| formula | symmetry | method | result |
|---|---|---|---|
| ZrIr4Zn2Ga | P4/mmm | r²SCAN | orbital-resolved DOS at E_F for Zr 4d (eV⁻¹ per Zr atom) 0.18; orbital-resolved DOS at E_F for Ir 5d (eV⁻¹ per Ir atom) 0.23; orbital-resolved DOS at E_F for Zn 3d (eV⁻¹ per Zn atom) 0.007; orbital-resolved DOS at E_F for Ga 4s (eV⁻¹ per Ga atom) 0.007; orbital-resolved DOS at E_F for Ga 4p (eV⁻¹ per Ga atom) 0.067 |
| Sn₆Cu₆Sr | Immm, No. 71 | r²SCAN | orbital-resolved DOS at E_F for Sr 4d (eV⁻¹ per Sr atom) 0.31; orbital-resolved DOS at E_F for Cu 3d (eV⁻¹ per Cu atom) 0.094; orbital-resolved DOS at E_F for Sn 5s (eV⁻¹ per Sn atom) 0.10; orbital-resolved DOS at E_F for Sn 5p (eV⁻¹ per Sn atom) 0.33 |
| LaYGa2Al2 | P-3m1 | r²SCAN | orbital-resolved DOS at E_F for La 5d (eV⁻¹ per La atom) 0.87; orbital-resolved DOS at E_F for La 4f (eV⁻¹ per La atom) 0.062; orbital-resolved DOS at E_F for Y 4d (eV⁻¹ per Y atom) 0.80; orbital-resolved DOS at E_F for Ga 4s (eV⁻¹ per Ga atom) 0.010; orbital-resolved DOS at E_F for Ga 4p (eV⁻¹ per Ga atom) 0.19; orbital-resolved DOS at E_F for Al 3p (eV⁻¹ per Al atom) 0.24 |
| Mo₂TaTe₄Se₂ | R3m, No. 160 | r2SCAN+rVV10 | orbital-resolved DOS at E_F for Ta 5d (eV⁻¹ per Ta atom) 0.89; orbital-resolved DOS at E_F for Mo 4d (eV⁻¹ per Mo atom) 0.37; orbital-resolved DOS at E_F for Te 5s (eV⁻¹ per Te atom) 0.005; orbital-resolved DOS at E_F for Te 5p (eV⁻¹ per Te atom) 0.063; orbital-resolved DOS at E_F for Se 4p (eV⁻¹ per Se atom) 0.091 |
| AgPdY₂ | Fm3̄m, No. 225 | r²SCAN | orbital-resolved DOS at E_F for Y 4d (eV⁻¹ per Y atom) 0.84; orbital-resolved DOS at E_F for Pd 4d (eV⁻¹ per Pd atom) 0.22; orbital-resolved DOS at E_F for Ag 4d (eV⁻¹ per Ag atom) 0.072 |
| RhCa₄Sr | Immm, No. 71 | r²SCAN | orbital-resolved DOS at E_F for Sr 4d (eV⁻¹ per Sr atom) 1.09; orbital-resolved DOS at E_F for Ca 3d (eV⁻¹ per Ca atom) 0.47; orbital-resolved DOS at E_F for Rh 4d (eV⁻¹ per Rh atom) 0.26 |
| Rh₁₄MnMo | P4/mmm, No. 123 | r²SCAN | orbital-resolved DOS at E_F for Mo 4d (eV⁻¹ per Mo atom) 0.62; orbital-resolved DOS at E_F for Mn 3d (eV⁻¹ per Mn atom) 0.45; orbital-resolved DOS at E_F for Rh 4d (eV⁻¹ per Rh atom) 1.13 |
| ZnPd₂Sr₆ | P3̄1m, No. 162 | r²SCAN | orbital-resolved DOS at E_F for Sr 4d (eV⁻¹ per Sr atom) 0.34; orbital-resolved DOS at E_F for Pd 4d (eV⁻¹ per Pd atom) 0.019; orbital-resolved DOS at E_F for Zn 3d (eV⁻¹ per Zn atom) 0.001 |
| Nb5Mo3 | P4/mmm | r²SCAN | orbital-resolved DOS at E_F for Nb 4d (eV⁻¹ per Nb atom) 0.55; orbital-resolved DOS at E_F for Mo 4d (eV⁻¹ per Mo atom) 0.60 |
| Zn₂Pt₂Sr | I4/mmm, No. 139 | r²SCAN | orbital-resolved DOS at E_F for Sr 4d (eV⁻¹ per Sr atom) 0.54; orbital-resolved DOS at E_F for Pt 5d (eV⁻¹ per Pt atom) 0.13; orbital-resolved DOS at E_F for Zn 3d (eV⁻¹ per Zn atom) 0.009 |
| CrIn₂Cl₄ | I4/mmm, No. 139 | r2SCAN+U+rVV10 | orbital-resolved DOS at E_F for In 5s (eV⁻¹ per In atom) 0.003; orbital-resolved DOS at E_F for In 5p (eV⁻¹ per In atom) 0.009; orbital-resolved DOS at E_F for Cr 3d (eV⁻¹ per Cr atom) 0.48; orbital-resolved DOS at E_F for Cl 3p (eV⁻¹ per Cl atom) 0.038 |
| LaSrTe₂ | P3̄m1, No. 164 | r2SCAN+rVV10 | orbital-resolved DOS at E_F for Sr 4d (eV⁻¹ per Sr atom) 0.11; orbital-resolved DOS at E_F for La 5d (eV⁻¹ per La atom) 1.03; orbital-resolved DOS at E_F for La 4f (eV⁻¹ per La atom) 0.22; orbital-resolved DOS at E_F for Te 5s (eV⁻¹ per Te atom) 0.002; orbital-resolved DOS at E_F for Te 5p (eV⁻¹ per Te atom) 0.046 |